First-principles data

At the rev-vdW-DF2 level, an ordered monolayer of the alcohol C10H5F17O (R-OH → RO* + H*, R = 1H,1H,2H,2H-perfluorodecyl, H* on a surface anion) on clean β-Ga2O3 (010) surface (2.91 molecules per nm², 2 per cell) (remark: not checked against measurements; the uncoated surface has a lower, rebuilt form) shows a grafting energy per molecule from the vapour onto the ungrafted surface (favourable when negative) of -2.66 eV and a grafting energy per unit area from the vapour onto the ungrafted surface (negative = favourable) of -7.7 eV/nm². According to rev-vdW-DF2, an ordered monolayer of the phosphonic acid C6H2F5O3P (R-PO(OH)2 → RPO3H* + H*, R = pentafluorophenyl, H* on a surface anion) on clean rutile SnO2(110) (1.86 molecules per nm², 2 per cell) (remark: not checked against measurements; sensitive to the slab's thickness; protons moved, so the layer isn't quite the equation's product) has a grafting energy per molecule from the vapour onto the ungrafted surface (favourable when negative) of -4.02 eV and a grafting energy per unit area from the vapour onto the ungrafted surface (negative = favourable) of -7.5 eV/nm². At the BEEF-vdW on rev-vdW-DF2 geometries level, an ordered monolayer of the sulfonic acid C8H18O3S (R-SO3H → RSO3* + H*, R = octyl, H* on a surface anion) on bare AlN(10-10) surface (4.32 molecules per nm², 2 per cell) (remark: not checked against measurements) shows a grafting energy per molecule from the vapour onto the ungrafted surface (favourable when negative) of -4.58 eV. At the rev-vdW-DF2 level, an ordered monolayer of the sulfonic acid C10H5F17O3S (R-SO3H → RSO3* + H*, R = 1H,1H,2H,2H-perfluorodecyl, H* on a surface anion) on wurtzite ZnO, clean (10-10) surface (2.39 molecules per nm², 2 per cell) (remark: not checked against measurements) shows a grafting energy per molecule from the vapour onto the ungrafted surface (favourable when negative) of -3.30 eV and a grafting energy per unit area from the vapour onto the ungrafted surface (negative = favourable) of -7.9 eV/nm². According to BEEF-vdW on rev-vdW-DF2 geometries, an ordered monolayer of the silanetriol C12H28O3Si (O-H* + R-Si(OH)3 → O-Si(OH)2R* + H2O, R = dodecyl) on hydroxylated monoclinic HfO2(-111) with 2.3 terminal and 2.3 bridging OH per nm² (4.58 molecules per nm², 2 per cell) (remark: not checked against measurements; the silanes aren't cross-linked) has a grafting energy per molecule from the vapour onto the ungrafted surface (favourable when negative) of -1.02 eV. According to optB88-vdW on rev-vdW-DF2 geometries, an ordered monolayer of the phosphonic acid C6H7O3P (R-PO(OH)2 → RPO3H* + ½ H2, R = phenyl) on bare Cu(110) (3.72 molecules per nm², 1 per cell) (remark: not checked against measurements; a thicker slab binds a little more weakly) has a grafting energy per molecule from the vapour onto the ungrafted surface (favourable when negative) of -2.53 eV. According to rev-vdW-DF2, an ordered monolayer of the alkyne C12H5F17 (R-C≡CH → RCC* + ½ H2, R = 1H,1H,2H,2H-perfluorodecyl) on clean Rh(111) (2.3 molecules per nm², 1 per cell) (remark: not checked against measurements) has a grafting energy per molecule from the vapour onto the ungrafted surface (favourable when negative) of -2.67 eV, a grafting energy per unit area from the vapour onto the ungrafted surface (negative = favourable) of -6.1 eV/nm² and a work function of the unfunctionalized surface of 5.46 eV. At the r2SCAN+rVV10 on rev-vdW-DF2 geometries level, an ordered monolayer of the carboxylic acid C5H10O2 (R-COOH → RCOO* + ½ H2, R = butyl) on clean β-Mo2N (001) surface (5.54 molecules per nm², 1 per cell) (remark: not checked against measurements; r2SCAN+rVV10's magnetism here may be an artefact; the uncoated surface has a lower, rebuilt form) shows a grafting energy per molecule from the vapour onto the ungrafted surface (favourable when negative) of -2.90 eV.